Computed values

TlAlMo$_{2}$O$_{8}$(10$\bar{1}$0) slab (P$\bar{3}$m1, trigonal), 4.8 Å film / r²SCAN / specific surface energy: 2.0 J/m^2
Ag$_{2}$In(001) slab (Cmcm, orthorhombic), 9.6 Å film / PET-OMat-S (machine-learned potential) / specific surface energy: 0.5 J/m^2